{"compound": "dimagnesium silicide (Mg₂Si)", "space_group": "Fm3̄m, No. 225", "method": "r2SCAN", "lattice constant a [Å]": 6.328, "density [g/cm³]": 2.011, "mean distance to the nearest neighbour [Å]": 2.740, "mean distance from Si to its 8 nearest neighbours [Å]": 2.740, "experiment": "a = 6.34 Å (antifluorite), density = 1.95 g/cm³ (fluorite, calculated from lattice constant)"}
{"compound": "α-nickel(II) molybdate", "system": "In on the Ni site (site 2 of 2), site fraction 1/4", "method": "r2SCAN", "lattice constant a [Å]": 9.724, "lattice constant b [Å]": 8.781, "lattice constant c [Å]": 7.795, "mean distance from the doped site to its 6 nearest neighbours [Å]": 2.115, "change in volume per atom [%]": 4.290}
{"compound": "MgCuP", "space_group": "P6₃/mmc, No. 194", "method": "r2SCAN", "lattice constant a [Å]": 3.900, "lattice constant c [Å]": 7.050}
{"compound": "Pt₂NiSi₄", "space_group": "R3̄m, No. 166", "method": "r2SCAN", "lattice constant a [Å]": 3.779, "lattice constant c [Å]": 25.30, "density [g/cm³]": 8.935, "mean distance to the nearest neighbour [Å]": 2.379, "shortest distance between two atoms [Å]": 2.375}
{"compound": "Ti₆MoCo₅", "space_group": "C2/m, No. 12", "system": "Ir on the Co site (site 2 of 3), site fraction 1/15", "method": "r2SCAN", "remark": "doubtful: the cells may be in different spin or electronic states, so their differences needn't come from the stated change", "lattice constant a [Å]": 4.274, "lattice constant b [Å]": 12.81, "lattice constant c [Å]": 6.038, "mean distance from the doped site to its 14 nearest neighbours [Å]": 2.808, "change in volume per atom [%]": 3.625}
{"compound": "LiRuO₃", "space_group": "C2/m, No. 12", "method": "r2SCAN", "lattice constant a [Å]": 4.936, "lattice constant b [Å]": 8.517, "lattice constant c [Å]": 4.966, "density [g/cm³]": 5.124, "mean distance to the nearest neighbour [Å]": 1.954, "β of the conventional cell [°]": 104.4}
{"compound": "AuAgIn₄", "space_group": "P4/mmm, No. 123", "method": "r2SCAN", "lattice constant a [Å]": 4.666, "lattice constant c [Å]": 6.569}
{"compound": "Sr₂ZnO₃", "space_group": "Immm, No. 71", "system": "S on the O site (next to 1 Zn), site fraction 1/15", "method": "HSE06", "lattice constant a [Å]": 3.523, "lattice constant b [Å]": 4.062, "lattice constant c [Å]": 13.10, "mean distance from the doped site to its nearest neighbour [Å]": 2.239, "change in volume per atom [%]": 4.553}
{"compound": "Ru₂Pt₃", "space_group": "R3̄m, No. 166", "system": "Ag on the Pt site (next to 12 Pt), site fraction 1/21", "method": "r2SCAN", "lattice constant a [Å]": 2.729, "lattice constant c [Å]": 34.05, "mean distance from the doped site to its 12 nearest neighbours [Å]": 2.801, "change in volume per atom [%]": 0.252}
{"compound": "IrTe₆I₃", "space_group": "R3̄c, No. 167", "system": "Ru on the Ir site, site fraction 1/4", "method": "r2SCAN+rVV10", "lattice constant a [Å]": 15.45, "lattice constant c [Å]": 10.02, "mean distance from the doped site to its 6 nearest neighbours [Å]": 2.666, "change in volume per atom [%]": -0.499}
{"compound": "NaLiTe", "space_group": "P6̄2m, No. 189", "system": "Bi on the Te site (next to 6 Li and 3 Na), 11.1% Bi doping", "method": "r2SCAN", "lattice constant a [Å]": 7.463, "lattice constant c [Å]": 4.621, "mean distance from the doped site to its 9 nearest neighbours [Å]": 3.085, "change in volume per atom [%]": 0.709}
{"compound": "MnPt6Zn5", "space_group": "Cmmm", "method": "PBEsol", "remark": "not the ground state", "lattice constant a [Å]": 4.002, "lattice constant b [Å]": 12.00, "lattice constant c [Å]": 6.994, "density [g/cm³]": 15.34, "mean distance to the nearest neighbour [Å]": 2.652, "shortest distance between two atoms [Å]": 2.647}
{"compound": "WAl₅", "space_group": "P6₃22, No. 182", "method": "r2SCAN", "lattice constant a [Å]": 4.867, "lattice constant c [Å]": 8.836}
{"compound": "GeGa₂O₄", "space_group": "Ama2, No. 40", "system": "Cd on the Ga site, site fraction 1/12", "method": "HSE06", "lattice constant a [Å]": 8.353, "lattice constant b [Å]": 9.903, "lattice constant c [Å]": 5.117, "mean distance from the doped site to its 4 nearest neighbours [Å]": 2.168, "change in volume per atom [%]": 1.081}
{"compound": "strontium oxyorthosilicate (Sr₃SiO₅)", "space_group": "P4/ncc, No. 130", "system": "Ir on the Sr site (6-fold site), site fraction 1/12", "method": "HSE06", "lattice constant a [Å]": 6.923, "lattice constant c [Å]": 10.86, "mean distance from the doped site to its 6 nearest neighbours [Å]": 2.384, "change in volume per atom [%]": -2.119}
{"compound": "KBaHgBi", "space_group": "F-43m", "method": "HSE06", "lattice constant a [Å]": 8.443, "density [g/cm³]": 6.468, "mean distance to the nearest neighbour [Å]": 3.656, "mean distance from Bi to its 8 nearest neighbours [Å]": 3.656}
{"compound": "In₄N₂PSb", "space_group": "Cm, No. 8", "method": "PBEsol", "lattice constant a [Å]": 6.669, "lattice constant b [Å]": 3.867, "lattice constant c [Å]": 13.67, "density [g/cm³]": 6.112, "mean distance to the nearest neighbour [Å]": 2.332, "mean distance from Sb to its 4 nearest neighbours [Å]": 2.795}
{"compound": "Sc₇P₃", "space_group": "P6₃mc, No. 186", "method": "r2SCAN", "lattice constant a [Å]": 8.968, "lattice constant c [Å]": 5.684}
{"compound": "KTlCl₂", "space_group": "R3m, No. 160", "system": "Rb on the K site, site fraction 1/7", "method": "PBEsol", "lattice constant a [Å]": 4.354, "lattice constant c [Å]": 22.92, "mean distance from the doped site to its 6 nearest neighbours [Å]": 3.202, "change in volume per atom [%]": 1.117}
{"compound": "Ba₃VO₅", "space_group": "I4/mcm, No. 140", "method": "r2SCAN", "lattice constant a [Å]": 7.270, "lattice constant c [Å]": 11.88}
{"compound": "CaCu₆O₈", "space_group": "Fm3̄m, No. 225", "system": "Fe on the Cu site, site fraction 1/24", "method": "r2SCAN", "remark": "doubtful: the cells may be in different spin or electronic states, so their differences needn't come from the stated change", "lattice constant a [Å]": 9.157, "change in volume per atom [%]": 0.284}
{"compound": "Sb₃GaSe₆", "space_group": "Cmc2₁, No. 36", "system": "I on the Se site (site 1 of 4), site fraction 1/24", "method": "rVV10", "lattice constant a [Å]": 11.51, "lattice constant b [Å]": 14.29, "lattice constant c [Å]": 6.968, "mean distance from the doped site to its nearest neighbour [Å]": 2.750, "change in volume per atom [%]": 2.063}
{"compound": "LN-type zinc tin trioxide", "system": "Nb on the Sn site, 12.5% Nb doping", "method": "r2SCAN", "lattice constant a [Å]": 5.283, "lattice constant c [Å]": 14.08, "mean distance from the doped site to its 6 nearest neighbours [Å]": 2.017, "change in volume per atom [%]": 0.949}
{"compound": "FePO4", "space_group": "C2", "system": "Ge substituting for P, 1 in 4", "method": "PBEsol", "lattice constant a [Å]": 7.423, "lattice constant b [Å]": 7.476, "lattice constant c [Å]": 5.264, "mean distance from the doped site to its 4 nearest neighbours [Å]": 1.757, "change in volume per atom [%]": 0.325}